First-principles data

SrWO$_{4}$(001)/BiOF(001) junction / r2SCAN+rVV10 / work of separation: 0.77 J/m^2 / smallest cross-interface atomic separation: 2.68 Å / dipole-induced potential shift at the interface: 0.45 eV
monoclinic Al$_{2}$O$_{3}$(100)/ZnCl$_{2}$(010) junction / r2SCAN+rVV10 / work of separation: 0.36 J/m^2 / smallest cross-interface atomic separation: 2.09 Å / dipole-induced potential shift at the interface: -1.39 eV
Ir(001) on SnO2(100) (rutile structure) / r2SCAN+rVV10 (remark: this method failed a lab check: a work of adhesion's change between two substrates) / work of separation: 2.29 J/m^2 / interfacial work of adhesion (bounded above by 2γ of the metal): 2.29 J/m^2 / Young–Dupré contact angle: 111 deg
tetragonal HfO$_{2}$(001)/Sr$_{3}$V$_{2}$O$_{8}$(01-12) junction / r2SCAN+rVV10 / work of separation: 0.95 J/m^2 / smallest cross-interface atomic separation: 2.18 Å / dipole-induced potential shift at the interface: 1.88 eV
Cr(110)/MgTiO$_{3}$(10−14) interface / r2SCAN+rVV10 (remark: this method failed a lab check: a work of adhesion's change between two substrates) / work of separation: 1.94 J/m^2 / interfacial work of adhesion (bounded above by 2γ of the metal): 1.94 J/m^2 / Young–Dupré contact angle: 112 deg
R-3m CuAlO2(01-12) on I4/mcm RbN3(112) / r2SCAN+rVV10 / work of separation: 0.79 J/m^2 / smallest cross-interface atomic separation: 2.10 Å / dipole-induced potential shift at the interface: 2.41 eV
P-4m2 InGaSb2(100) [zincblende (110)] on F-43m AgI(110) / r2SCAN+rVV10 / work of separation: 0.69 J/m^2 / min. cross-interface atomic distance: 2.67 Å / dipole-induced energy shift at the interface: -0.48 eV
F-43m TmNiSb(110) on I4mm BaSrTi2O6(100) [perovskite (110)] / r2SCAN+rVV10 / work of separation: 1.75 J/m^2 / smallest cross-interface atomic separation: 1.98 Å / dipole-induced potential shift at the interface: 0.10 eV
Amm2 La4O4Se3(110) on Pnma BaBr2(101) / r2SCAN+rVV10 / work of separation: 0.99 J/m^2 / smallest cross-interface atomic separation: 2.43 Å / dipole-induced potential shift at the interface: -1.02 eV
RbDyS$_{2}$(0001)/rhombohedral Al$_{2}$O$_{3}$(0001) junction / r2SCAN+rVV10 / work of separation: 0.48 J/m^2 / smallest cross-interface atomic separation: 2.48 Å / dipole-induced potential shift at the interface: -2.74 eV
BaSe$_{3}$(001)/Lu$_{2}$O$_{3}$(100) junction / r2SCAN+rVV10 / work of separation: 0.98 J/m^2 / smallest cross-interface atomic separation: 1.82 Å / dipole-induced potential shift at the interface: 0.65 eV
Fe(110)/TaN-terminated ε-TaN-type TaN(0001) interface / r2SCAN+rVV10 / work of separation: 3.25 J/m^2 / interfacial work of adhesion (bounded above by 2γ of the metal): 3.25 J/m^2 / Young–Dupré contact angle: 82 deg / equilibrium interfacial distance d$_{0}$: 1.82 Å
CuZn(110) on TiSi2(111) (C54 structure) / r2SCAN+rVV10 / work of separation: 2.33 J/m^2 / interfacial work of adhesion (bounded above by 2γ of the metal): 2.33 J/m^2 / Young–Dupré contact angle: 64 deg / equilibrium interfacial distance d$_{0}$: 1.49 Å
Fm-3m Pt(111) on C2/c Y2SiO5(11-1) / r2SCAN+rVV10 (remark: this method failed a lab check: work of separation) / work of separation: 1.24 J/m^2
P-6m2 WN(0001) on R-3c AlF3(10-11) / r2SCAN+rVV10 (remark: this method failed a lab check: work of separation) / work of separation: 1.41 J/m^2
Mg$_{3}$P$_{2}$(100)/SnO(001) junction / r2SCAN+rVV10 / work of separation: 0.38 J/m^2 / smallest cross-interface atomic separation: 1.95 Å / dipole-induced potential shift at the interface: 0.41 eV
Pd$_{4}$Se(110)/CoGe(001) junction / r2SCAN+rVV10 / work of separation: 3.63 J/m^2 / smallest cross-interface atomic separation: 2.35 Å / contact potential across the interface: 0.91 eV
GaP(110)/Si(110) junction, lattice match 2 / r2SCAN+rVV10 / work of separation: 2.05 J/m^2 / min. cross-interface atomic distance: 2.29 Å / dipole-induced energy shift at the interface: -0.19 eV
Au(111)/CaF$_{2}$(110) interface / r2SCAN+rVV10 (remark: this method failed a lab check: a work of adhesion's change between two substrates) / work of separation: 0.48 J/m^2 / interfacial work of adhesion (bounded above by 2γ of the metal): 0.48 J/m^2 / Young–Dupré contact angle: 128 deg
Ir$_{4}$Si$_{5}$(100)/SrTe(100) junction / r2SCAN+rVV10 (remark: this method failed a lab check: work of separation) / work of separation: 0.83 J/m^2
Pnma Ru4Si3(001) on Fm-3m LiF(100) / r2SCAN+rVV10 (remark: this method failed a lab check: work of separation) / work of separation: 0.40 J/m^2
PbTe(100)/MgO(100) junction / r2SCAN+rVV10 / work of separation: 0.41 J/m^2 / smallest cross-interface atomic separation: 3.22 Å / dipole-induced potential shift at the interface: 0.45 eV
Pm-3m LaPb3(100) on I41/a BaWO4(001) / r2SCAN+rVV10 (remark: this method failed a lab check: work of separation) / work of separation: 0.62 J/m^2
BaSiO$_{3}$(001)/monoclinic Ga$_{2}$O$_{3}$(100) junction / r2SCAN+rVV10 / work of separation: 1.08 J/m^2 / smallest cross-interface atomic separation: 1.93 Å / dipole-induced potential shift at the interface: -1.85 eV